{"formula": "monoclinic KLiH2Te2", "sg": "Pm", "case": "uniaxial [001] strain of +0.8%", "xc": "GGA-PBE", "longest Li bond length in the first coordination shell [Å]": 2.458, "mean ε_trans [%]": -0.181}
{"formula": "rutile magnesium fluoride", "sg": "P4_2/mnm", "case": "-3.6% (001) biaxial strain", "experiment": "unstrained MgF2 (P42/mnm): refractive index = 1.39 (at 500 nm, wavelength approximate), size of the birefringence = 0.012 (single crystal, green light, optically positive); unstrained MgF2 (rutile, P42/mnm): electronic permittivity = 1.9", "xc": "LDA", "lowest optical-branch frequency at the BZ center (negative for an imaginary mode) [cm^-1]": -29.83, "orientationally averaged electronic relative permittivity ε_r,∞": 2.071, "directionally averaged long-wavelength refractive index": 1.439, "extraordinary minus ordinary refractive index": 0.021}
{"formula": "tetragonal PbZnSnSe4", "sg": "I-4", "case": "uniaxial [001] strain of +1%", "xc": "HSE06@PBE", "computed minimum vertical band gap [eV]": 1.818}
{"formula": "rhombohedral BaTi2NbO6", "sg": "R32", "case": "at a pressure of 6 GPa", "xc": "PET-OMat-S (machine-learned potential)", "mean atomic volume [Å³ per atom]": 12.0}